First-principles data

compound, system, functional, remark, result
"bare θ-TaN(0001), ending in Ta", "surface Ta atom (bonded to H and 3 N; level with the adsorbate-free surface's top heavy atom) beside reacted MeOH (split into CH3O (on Ta) and H (on Ta)), adsorbed at an areal density of 1.12/nm²", r²SCAN ΔSCF on r²SCAN+rVV10 geometries, "its lab check passed, but had no case like this; the surface is metastable, as it has a lower form; its calibration, in a metal, may not carry over; other products may be lower", "Ta 4f7/2 binding energy (referenced to the Fermi level, calibrated to one measured line) 22.56 eV"
bare Ta(110), "surface Ta atom (bonded to 10 Ta, and to O of the adsorbate; 0.1 Å above the adsorbate-free surface's top heavy atom; one of 2 alike) beside the adsorbed product of the step OMe* → H2C=O* + H* (earlier: OMe is adsorbed alone), coverage 0.81 per nm²", PBEsol ΔSCF on r²SCAN+rVV10 geometries, the product may have lower forms, "Ta 4f7/2 binding energy (referenced to the Fermi level, calibrated to one measured line) 22.25 eV; E_B(Ta 4f7/2) − E_B(substrate Ta 4f7/2) 0.68 eV"